Calculations on Hf1 In2 Rh3 (Cmmm, No. 65) with DFT (PBEsol) yield a reflectance R at λ = 589 nm of 46.61 %, an optical constant n at 589 nm of 3.592, an imaginary refractive index (589 nm) of 2.414, an optical constant n at 193 nm of 1.929 and an imaginary refractive index (193 nm) of 2.274.
Calculations on the (001) surface of Co2Ge (P4/nmm) (11.7 Å film) with r²SCAN+rVV10 yield a density of states within about 0.2 eV of the Fermi energy of 0.758 states/eV per atom, a spin polarization around the Fermi energy of -35.07 % and a maximum local spin moment of 1.626 Bohr magnetons.
Calculations on the point defect Ir<sub>Pd</sub> in CdI2-type palladium ditelluride (doped with 25% iridium) with DFT (PBEsol) yield a density of states within about 0.4 eV of the Fermi energy of 0.416 states/eV per atom.
Calculations on the neutral point defect v<sub>Ag</sub> in Ag1 Rb5 Sb2 (R-3m, No. 166) (supercell of 32 atoms) with DFT (PBEsol) yield a total magnetic moment per cell of 0.984 Bohr magnetons and a maximum local spin moment of 0.135 Bohr magnetons.
With DFT (PBEsol), we obtain for SrMoF6 (I4/m) (remark: doubtful: the average over energy may be far from the value at the Fermi level itself, and can even change the other way) a density of states within about 0.2 eV of the Fermi energy of 0.961 states/eV per atom.
With hybrid DFT (HSE06), we obtain for the point defect Os<sub>Fe</sub> (next to 3 Co, 7 Fe and 4 Ga) in Co1 Fe4 Ga2 (R-3m, No. 166) (1/16 substitution) (remark: doubtful) a total magnetic moment per cell of 48.78 Bohr magnetons.
With PET-MAD-S 1.6+D3(BJ) (machine-learned potential), we obtain for Al1 As2 In4 Sb3 (Cm, No. 8) a G<sub>Hill</sub> of 23.27 GPa, a Hill Young's modulus E<sub>H</sub> of 60.54 GPa, a highest zone-center phonon frequency of the computed cell of 337.6 1/cm, an alloy formation enthalpy from the Cm parent compounds In<sub>5</sub>As<sub>2</sub>Sb<sub>3</sub> and Al<sub>5</sub>As<sub>2</sub>Sb<sub>3</sub> of 4.043 meV/atom, a VRH Poisson's ratio of 0.301 and a H<sub>V</sub> (empirical estimate) of 3.513 GPa.
Calculations on the point defect Hg<sub>Cu</sub> (site 1 of 2) in enargite-type copper selenophosphate (1/12 substitution) with DFT (r2SCAN) yield a length of lattice vector a of 7.851 angstrom, a lattice parameter b of 6.686 angstrom, a cell length c of 6.413 angstrom, an average bond length at the dopant site (4 nearest neighbors) of 2.680 angstrom and an atomic volume change ΔΩ/Ω<sub>0</sub> of 3.134 %.
Calculations on YPtGa4 (P21/m) with DFT (PBEsol) yield a density of states within about 0.4 eV of the Fermi energy of 0.269 states/eV per atom.
With OFR2, we obtain for AgPb4 (Ccce) a density of states within about 0.4 eV of the Fermi energy of 0.484 states/eV per atom.
With PET-OMat-S (machine-learned potential), we obtain for Al1 Ti2 (P6<sub>3</sub>/mmc, No. 194) a cell volume per atom of 16.5 Å^3/atom.
Calculations on the (10-10) surface of LiSbF6 (R-3) (4.5 Å film) with DFT (PBEsol) yield an E<sub>vac</sub> − E<sub>VBM</sub> of 7.78 eV.
With DFT (PBEsol), we obtain for Al5 Co6 Ga3 (Pm, No. 6) a cell volume per atom of 12.6 Å^3/atom.
With MVS, we obtain for In1 S1 Sc2 (R-3m, No. 166) a density of states within about 0.2 eV of the Fermi energy of 0.461 states/eV per atom and an avg. Fermi velocity v<sub>F</sub> of 4.541 10⁵ m/s.
Calculations on Br4 Cl4 Hf1 Zr1 (P2, No. 3) with r²SCAN+D3(BJ) (remark: doubtful: two programs disagree under rev-vdW-DF2) yield a lattice parameter b of 7.936 angstrom.
Calculations on the point defect Sn<sub>Si</sub> in C1 La1 Mo2 Si2 (P4/mmm, No. 123) (1/8 substitution) with r²SCAN+SOC yield a density of states within about 0.4 eV of the Fermi energy of 0.481 states/eV per atom.